Calculations on a complex of substitutional aluminum and a carbon interstitial in C [Fd3̄m] (charge 0, spin 1/2, about C1 symmetry, nucleus: C with 4 C at 1.50 to 1.56 Å, 2.18 Å from the atom with the most spin) with PBEsol on HSE06 geometries yield an isotropic ¹³C hyperfine coupling a of 43.3 MHz, an axial ¹³C hyperfine coupling b (A∥ = a + 2b) of 4.01 MHz and a net spin on the atom (in its Voronoi cell) of 0.035 electrons. With r2SCAN with HSE06 band edges, we obtain for substitutional cerium on the indium site in AlInP₂ [P4̄m2] (remark: such peaks were too low in GaN; not checked against measurements) an emission peak if radiative (electron capture at charge +1) of 1.68 eV. Calculations on an ordered monolayer of the carboxylic acid C3H6O2 (R-COOH → RCOO* + ½ H2, R = ethyl) on clean Ir(111) (5.24 molecules/nm², 1 per cell) with rev-vdW-DF2 (remark: this kind of calculation missed its lab check; such changes were mostly too negative) yield a change in work function on coating of -2.29 eV. With r2SCAN+rVV10, we obtain for 5-atom Pd cluster on the Al(111) surface (remark: this method missed its lab check; reactions weren't searched for, so a lower one may exist) an energy of a form that breaks surface bonds, relative to the lowest intact form of -1.16 eV.